Calculations on W migration by the vacancy mechanism in Ti in P63/mmc (on Ti's site, paired with a vacancy of Ti) with r²SCAN yield a magnetic moment of W (at the transition state) of 0.0 μB, a relaxation volume (at the transition state) of -11.1 Å³ and a shortest W-Ti distance (at the transition state) of 2.51 Å.

Calculations on the solute W on the (111) surface of Cu in Fm-3m (unreconstructed, with the A step (close-packed, with a square microfacet), on the vicinal (557) surface with terraces 12.4 Å wide, one W per 7.6 Å of step, with W as an adatom on the terrace, in an hcp hollow) with GGA-PBEsol yield a magnetic moment of W of 2.4 μB.